DFT results

Compound & Space group & Theory & Formation enthalpy [eV atom⁻¹] \\
\hline
AuPt₂Y₂Ca & I4mm, No. 107 & MACE-MPA-0 (machine-learned potential) & -1.03 \\
AlNi₆Ta & P4/mmm, No. 123 & MACE-MPA-0 (machine-learned potential) & -0.43 \\
ZrV2Ga4 & I4/mmm & r²SCAN & -0.47 \\
Pt₂NbMg & P4/mmm, No. 123 & LDA & -0.79 \\